Simulation summary

## Sr3Rb3IO8 (R-3m, rhombohedral)
DFT-HSE06 results
theoretical band gap: 1.79 eV

## GaSc4Te3 (P2/c, monoclinic)
DFT-HSE06 results
theoretical band gap: 0.00 eV